First-principles data

[r2SCAN] glassy Zr0.87Sc0.13OxNy (N/(N+O) = 0.49) (remark: a learned potential made the glass): total dielectric constant (electronic + ionic) = 27.4
[r2SCAN with HSE06's shift] amorphous In61Ga21Mg18 oxide (remark: a learned potential made the glass): refractive index (633 nm) = 2.019
[r2SCAN] glassy In0.4Sn0.37Zn0.23O1.57 (remark: a learned potential made the glass): total dielectric constant (electronic + ionic) = 15.6
[r2SCAN with HSE06's shift] glassy In0.67Ga0.33O1.5 (remark: a learned potential made the glass): refractive index (633 nm) = 2.074
[a learned potential] amorphous As18Se68.9S13.1: mass density (ρ) = 3.869 g/cm³, atom density = 32.32 atoms/nm³, ⟨r⟩ = 2.18
[r2SCAN+rVV10] amorphous C80Si20 at 2.038 g/cm³ (remark: a learned potential made the glass): elastic modulus (E) = 164 GPa, ⟨CN⟩ = 3.25, mean nearest-neighbour bond distance = 1.664 Å, energy of formation from the elements = 0.563 eV per atom, P = -3.0 GPa
[r2SCAN] glassy Na2O/B2O3/P2O5-doped SiO2 (7 mol% Na2O, 4.7 mol% B2O3 and 4.7 mol% P2O5) (remark: a learned potential made the glass): total dielectric constant (electronic + ionic) = 4.26
[r2SCAN with HSE06's shift] glassy As50Se14Te36 (remark: a learned potential made the glass; this method failed a lab check: Tauc gap, between like materials): calculated optical gap E_opt from Tauc extrapolation = 0.834 eV
[r2SCAN] amorphous Al40Hf36Sr24 oxide (remark: a learned potential made the glass): total dielectric constant (electronic + ionic) = 14.0
[r2SCAN+rVV10] glassy Ta2O5/Al2O3-doped HfO2 (20.5 mol% Ta2O5 and 3.7 mol% Al2O3) (remark: a learned potential made the glass): mass density (ρ) = 8.640 g/cm³, elastic modulus (E) = 133 GPa, average cation coordination number = 6.09, mean nearest-neighbour bond distance = 2.055 Å, energy of formation from the elements = -3.45 eV per atom
[r2SCAN with HSE06's shift] glassy Al0.7Si0.3OxNy (N/(N+O) = 0.32) (remark: a learned potential made the glass): calculated optical gap E_opt from Tauc extrapolation = 4.88 eV, refractive index (633 nm) = 1.792
[r2SCAN with HSE06's shift] glassy Ge47Sb14Se8Te31 (remark: a learned potential made the glass; this method failed a lab check: Tauc gap, between like materials): calculated optical gap E_opt from Tauc extrapolation = 0.315 eV
[r2SCAN] amorphous Si80B20 oxynitride with 60% N (remark: a learned potential made the glass): total dielectric constant (electronic + ionic) = 6.38
[r2SCAN with HSE06's shift] glassy Ge18Sb31Se51 (remark: a learned potential made the glass): refractive index (1550 nm) = 3.414
[r2SCAN] amorphous Si66Al34 oxide (remark: a learned potential made the glass): form. energy = -2.968 eV per atom
[r2SCAN+D3] glassy As11.5Ga12Sb24Se52.5 (remark: a learned potential made the glass): form. energy = -0.256 eV per atom
[r2SCAN with HSE06's shift] glassy ZnO-SnO2-Al2O3 (26.2 mol% SnO2 and 4.7 mol% Al2O3, balance ZnO) (remark: a learned potential made the glass): refractive index (633 nm) = 2.019
[r2SCAN+rVV10] glassy ZnO-GeO2-In2O3-SiO2 (31 mol% GeO2, 14.9 mol% In2O3 and 13.8 mol% SiO2, balance ZnO) (remark: a learned potential made the glass): mass density (ρ) = 5.171 g/cm³, elastic modulus (E) = 88.4 GPa, average cation coordination number = 4.67, mean nearest-neighbour bond distance = 1.958 Å, energy of formation from the elements = -1.89 eV per atom
[r2SCAN with HSE06's shift] glassy HfO2-Al2O3-La2O3-TiO2 (25.2 mol% TiO2, 13.2 mol% Al2O3 and 12.6 mol% La2O3, balance HfO2) (remark: a learned potential made the glass): calculated optical gap E_opt from Tauc extrapolation = 4.44 eV, refractive index (633 nm) = 2.048
[r2SCAN+rVV10] glassy Si0.56Ba0.34B0.1OxNy (N/(N+O) = 0.25) (remark: a learned potential made the glass): mean nearest-neighbour bond distance = 2.242 Å, energy of formation from the elements = -2.59 eV per atom
[r2SCAN with HSE06's shift] glassy Si0.74C0.26 (2.487 g/cc) (remark: a learned potential made the glass; this method failed a lab check: refractive index): refractive index (633 nm) = 3.752
[r2SCAN+rVV10] glassy Si0.93Al0.07O1.965 (remark: a learned potential made the glass): mass density (ρ) = 2.275 g/cm³, elastic modulus (E) = 72.2 GPa, average cation coordination number = 3.99, mean nearest-neighbour bond distance = 1.628 Å, energy of formation from the elements = -2.96 eV per atom
[r2SCAN] amorphous Sn66Zn34 oxide (remark: a learned potential made the glass): total dielectric constant (electronic + ionic) = 14.7
[r2SCAN] glassy Al2O3-HfO2-BaO (33.3 mol% BaO and 23.5 mol% Al2O3, balance HfO2) (remark: a learned potential made the glass): total dielectric constant (electronic + ionic) = 12.4
[r2SCAN] amorphous Ti56Ta37Lu7 oxide (remark: a learned potential made the glass): total dielectric constant (electronic + ionic) = 21.9
[r2SCAN] melt-quenched amorphous B24Fe70Ta6 (remark: a learned potential made the glass): mass density (ρ) = 8.199 g/cm³, ⟨CN⟩ = 12.0, mean nearest-neighbour bond distance = 2.469 Å, energy of formation from the elements = 0.00859 eV per atom
[r2SCAN with HSE06's shift] glassy Hf0.94Zr0.06OxNy (N/(N+O) = 0.47) (remark: a learned potential made the glass): calculated optical gap E_opt from Tauc extrapolation = 3.07 eV, refractive index (633 nm) = 2.468
[r2SCAN+rVV10] glassy In2O3-SiO2-SnO2 (30.4 mol% SiO2 and 9.6 mol% SnO2, balance In2O3) (remark: a learned potential made the glass): mass density (ρ) = 6.155 g/cm³, elastic modulus (E) = 106 GPa, average cation coordination number = 5.38, mean nearest-neighbour bond distance = 2.083 Å, energy of formation from the elements = -2.03 eV per atom
[a learned potential] glassy Al2O3-La2O3-SiO2 (37.6 mol% La2O3 and 16.5 mol% SiO2, balance Al2O3): mass density (ρ) = 4.489 g/cm³, atom density = 70.40 atoms/nm³, average cation coordination number = 5.357
[r2SCAN+rVV10] glassy Al0.4Si0.3Y0.3OxNy (N/(N+O) = 0.12) (remark: a learned potential made the glass): mass density (ρ) = 3.617 g/cm³, elastic modulus (E) = 111 GPa, average cation coordination number = 4.84, mean nearest-neighbour bond distance = 1.971 Å, energy of formation from the elements = -3.09 eV per atom
[r2SCAN with HSE06's shift] glassy SiO2-BaO-B2O3 (40.5 mol% BaO and 15.6 mol% B2O3, balance SiO2) (remark: a learned potential made the glass): calculated optical gap E_opt from Tauc extrapolation = 6.28 eV, refractive index (633 nm) = 1.644
[r2SCAN with HSE06's shift] glassy Zn0.75Sn0.25O1.25 (remark: a learned potential made the glass): refractive index (633 nm) = 2.077